Within r2SCAN ΔSCF, a Ga atom (neighbours O at 1.81, 1.84, 1.85 and 1.94 Å; nearest metal Zn at 2.93 Å) in low-density amorphous InGaZnO4 (5.24 g/cm³) (defect-free, melt-quenched sample 7) (remark: not checked against measurements; a learned potential made the glass) is found to have a core-level Ga 2p binding-energy shift (relative to its element's mean in the defect-free film) of 0.07 eV.